Calculated properties

crystal & symmetry & system & theory & result \\
\hline
β-TaNO & P21/c & -1.2% uniaxial strain along [001] & PBE & E$_{strain}$ 2.071 meV/atom; stress along the uniaxial loading direction (positive for tension) -4.838 GPa \\
hexagonal ordered W$_{0.5}$Mo$_{0.5}$SSe & P$\bar{6}$m2, #187 & (0001)-plane biaxial strain: -4.5% & GFN1-xTB (tight binding) & E$_{strain}$ 48.98 meV/atom; average in-plane normal stress (+ tensile, − compressive) -10.37 GPa \\
orthorhombic ordered Sn$_{0.5}$Ge$_{0.25}$Si$_{0.25}$ & Pmm2, #25 & (001)-plane biaxial strain: +2% & PBE & E$_{strain}$ 5.907 meV/atom; average in-plane normal stress (+ tensile, − compressive) 1.573 GPa \\
tetragonal NbTa$_2$HfC$_4$ & I4/mmm, #139 & (110)-plane biaxial strain: +1.5% & PET-MAD-S 1.6 (machine-learned potential) & E$_{strain}$ 7.899 meV/atom; average in-plane normal stress (+ tensile, − compressive) 7.260 GPa \\
cubic SnTiSr$_2$O$_6$ & Fm$\bar{3}$m, #225 & (001)-plane biaxial strain: -1% & PBEsol & E$_{strain}$ 3.134 meV/atom; average in-plane normal stress (+ tensile, − compressive) -3.771 GPa \\
rhombohedral ordered CeCd$_{0.5}$Hg$_{0.5}$O$_3$ & R32, #155 & (11$\bar{2}$0)-plane biaxial strain: +1.2% & CHGNet 0.3.0+D3(BJ) (machine-learned potential) & E$_{strain}$ 1.272 meV/atom; average in-plane normal stress (+ tensile, − compressive) 1.181 GPa \\
MnCo2 & P-3m1 & +2% uniaxial strain along [1-100] & PET-OMat-S (machine-learned potential) & E$_{strain}$ 2.977 meV/atom; stress along the uniaxial loading direction (positive for tension) 0.272 GPa \\
tetragonal ordered W$_{0.5}$Mo$_{0.5}$O$_3$ & P4cc, #103 & [001] axis strained by +1.5%, remaining dimensions unchanged & PBEsol & E$_{strain}$ 1.036 meV/atom; stress along the uniaxial loading direction (positive for tension) 1.963 GPa \\
tetragonal NbInBa$_2$O$_6$ & P4/mmm, #123 & (001)-plane biaxial strain: -0.5% & PBE & E$_{strain}$ 0.823 meV/atom; average in-plane normal stress (+ tensile, − compressive) -1.500 GPa \\
PbS$_3$Si & No. 161 & +2% strain along [0001], no Poisson relaxation & WC & E$_{strain}$ 0.499 meV/atom; stress along the uniaxial loading direction (positive for tension) 0.387 GPa \\
γ-InSe & R3m & -0.8% uniaxial strain along [11-20] & PET-OMat-S+D3(BJ) (machine-learned potential) & E$_{strain}$ 0.308 meV/atom; stress along the uniaxial loading direction (positive for tension) -0.418 GPa \\
monoclinic ordered Hg$_{0.125}$Zn$_{0.875}$Se$_{0.5}$S$_{0.5}$ & Pm, #6 & (001)-plane biaxial strain: +1% & PET-MAD-S 1.6 (machine-learned potential) & E$_{strain}$ 1.719 meV/atom; average in-plane normal stress (+ tensile, − compressive) 1.240 GPa \\